Computed values

Q: What does rev-vdW-DF2//r2SCAN+rVV10 give for the etch step (*Si)GeHF2 → *SiF + GeHF(g) (GeHF leaving) on Si(111) with one H bonded to every outermost Si atom (periodic surface cell, 1.15 nm² in area) (remark: r2SCAN+rVV10 missed its lab check on barriers)?
A: The activation energy is 1.11 eV.

Task: estimate the HSE06 ΔSCF on r2SCAN+rVV10 geometries result for a Cl atom (bonded to Hf; Cl-Hf 2.32 Å; one of 2 alike) of intact adsorbed HfCl4 on amorphous SiO2 with 4.1 Si-CH3 per nm² (coverage 0.69 per nm²) (remark: not checked against measurements; one small patch, and a learned potential made the glass; at best metastable, as a reacted form is lower).
Answer: ΔEB(Cl 2p3/2) relative to Hf-bonded Cl in HfCl4 gas -2.48 eV

Q: What does r²SCAN give for a vacancy of Si in 3C-SiC (F-43m) (net spin 2 μB at charge 0 and 3 μB at charge -1, in a metastable form at charge 0) (remark: may be a broken-symmetry spin state; such barriers missed their lab check, and real ones can be far lower)?
A: The classical barrier to electron trapping by the defect in charge state 0, from configuration-coordinate curves is 0.41 eV, the ΔEb for e⁻ capture (Marcus), initial charge state 0 is 0.42 eV, the classical activation energy for hole capture at charge -1, from the CC diagram is 0.67 eV and the Marcus-theory energy barrier to hole capture, initial charge -1 is 0.61 eV.

Task: estimate the rev-vdW-DF2 result for the reaction SiHI* → SiH* + I* on Si-terminated Mo3Si(110) (remark: not checked against measurements).
Answer: energy change of the surface reaction, each species adsorbed on its own -0.19 eV

Q: What does RPBE//rev-vdW-DF2 give for O-precovered Ru(10-15) (8.9 O per nm²) with adsorbed RuO4 (slab area 1.35 × 10⁻¹⁴ cm² per cell) (remark: the same calculation in rev-vdW-DF2 missed its lab check on clean surfaces; the layer rearranges into a higher form than its reference, and a lower one may exist; the search may have missed a lower arrangement of the layer)?
A: The adsorbate binding energy (negative = attractive) is -1.54 eV.

Task: estimate the r2SCAN on HSE06 geometries result for the O_i–O_i complex in monoclinic hafnia (charge -1, spin 1/2, about C1 symmetry, nucleus: O with 2 O at 2.01 to 2.27 Å and 3 Hf at 2.09 to 2.36 Å, part of the defect and with the most spin) (remark: this charge is never the stable one).
Answer: CQ(¹⁷O) -7.53 MHz and net spin within the atom's Voronoi cell 0.543 electrons

Q: What does DD-PBE0 give for interstitial H in amorphous In-Ga-Zn oxide (In:Ga:Zn = 1:1:4) (remark: a learned potential made the glass; not checked against measurements; some of its traps are shallow in r2SCAN, and may ionise in a larger cell)?
A: The SD of the (+1/-1) CTL over sites is 0.22 eV and the σ[ε(+1/-1)] over sites, any downhill hops included for each charge state is 0.24 eV.

Task: estimate the rev-vdW-DF2//r2SCAN+rVV10 result for the reaction Si(nPr)Cl3 → SiC3H7Cl2* + Cl* (Si(nPr)Cl3 = trichloro(propyl)silane) on amorphous Al2O3 film surface with an areal OH density of 7.2/nm² (1.11 nm² of surface per supercell) (remark: r2SCAN+rVV10 missed its lab check on barriers; one patch of a glass that a learned potential made; the slab has a lower form).
Answer: transition-state energy relative to the separated reactants -0.31 eV

Q: What does RPBE on rescaled rev-vdW-DF2 geometries give for an adatom of sulfur on the CoSi2(111) surface terminated by silicon atoms (lowest-energy site at a coverage of 2.0 S/nm²) (remark: the same calculation in rev-vdW-DF2 missed its lab check on pure metals; the thin clean slab is slightly more stable with its upper planes slid)?
A: The E_ads(S) vs. H2S(g) − H2(g) (exothermic if < 0) is -0.69 eV.

Q: What does PBEsol + non-self-consistent spin-orbit coupling on rescaled r2SCAN geometries give for an isolated [111] nanowire with a diameter of 1.24 nm, made of tantalum (Im-3m) (periodic cell containing 19 atoms) (remark: functionals differ widely on its moments)?
A: The N(EF) is 1.55 states/(eV atom).

Task: estimate the PBEsol result for tetragonal ZrO2 (P42/nmc) whose cation sites are 3.12% La and 3.12% Ga and whose O sites are 1.56% vacant for charge compensation (zero stress, one Zr30LaGaO63 special quasirandom structure (SQS)) (remark: not checked against measurements).
Answer: computed E_gap (counting any defect levels) 3.9 eV

Task: estimate the LAK on r2SCAN geometries result for a Zn atom (with a share of the trapped electrons; neighbours O at 1.98, 1.99 and 2.05 Å; nearest metal Ga at 2.51 Å; 1.45 Å from the defect) at an O vacancy (charge 0; the missing O was bonded to 2 Ga and 1 Zn; nearest metals Ga at 1.4 Å, Zn at 1.4 Å, Ga at 2.1 Å, Zn at 3.5 Å and Zn at 3.6 Å) in InGaZnO4 quenched into the amorphous state at 3 K ps⁻¹ (remark: such values missed their lab check; a learned potential made the glass).
Answer: ⁶⁷Zn C_Q -12.8 MHz and ηQ 0.55

Q: What does HSE06 on r2SCAN geometries give for an O atom (bonded to 3 In and 1 Zn; 2.37 Å from the defect) at interstitial H (charge -1; as a hydroxyl; nearest metals In at 2.7 Å, In at 2.8 Å, In at 2.9 Å, Ga at 2.9 Å and Zn at 3.1 Å) in amorphous oxide with a metal composition of In:Ga:Zn = 3:1:1 (remark: such values missed their lab check; a learned potential made the glass; it may ionize in a larger cell; metals trap two of the electrons, and in HSE06 such forms are almost never as stable as charge +1; includes a lasting rearrangement of the glass)?
A: The ¹⁷O quadrupole coupling constant (C_Q) is 4.93 MHz.

Q: What does harmonic transition-state theory on optB88-vdW//rev-vdW-DF2 give for the reaction CH3N(CH2)CHCHNCH3* → CH3N(CH)CHCHNCH3* + H* on Co/Si-terminated CoSi(100) (remark: the same calculation in rev-vdW-DF2 missed its lab check on barriers)?
A: The log10 of the forward rate constant in s⁻¹ at 200 °C is 8.2, the log10 of the forward rate constant in s⁻¹ at 300 °C is 9.2, the log10 of the forward rate constant in s⁻¹ at 400 °C is 9.9 and the base-10 logarithm of the per-site reverse rate constant in s⁻¹ at 300 °C and unit coverages is 9.1.

Task: estimate the transition-state theory on rev-vdW-DF2//r2SCAN+rVV10 result for the reaction C4H9O2* + H2O → C4H10O2 + OH* at a full inhibitor layer of butanal (bound by butanal + H* → C4H9O*; 3.0 per nm²) on monoclinic ZrO2(-111), hydroxylated (4.5 bridging OH per nm²) (at a gas pressure of 10 Pa, in a 1.33 nm² simulation cell) (remark: r2SCAN+rVV10 missed its lab check on layers' densities and losses; a higher saddle may lie on the way).
Answer: Arrhenius activation energy Ea with the adsorbed state as initial state, T = 250 °C 1.20 eV, log10(k/s⁻¹) from the adsorbed state at 250 °C 0.9, log kb (base 10, backward reaction, s⁻¹) at 250 °C 11.0 and log10 of the reactive sticking probability at 250 °C -10.1

Q: What does r2SCAN-D4//PBE0-D3(BJ) give for the gas-phase reaction BH2(NCO) → BH2 + NCO (remark: not checked against measurements)?
A: The bond dissociation enthalpy (BDE) at 298 K is 559.2 kJ mol⁻¹.